Calculated properties

| Formula | Symmetry | Case | Theory | Surface energy σ [J/m^2] |
|---|---|---|---|---|
| Mg8 Te9 Tl2 | Pm$\bar{3}$m | (111) facet | r2SCAN+rVV10 | 0.30 |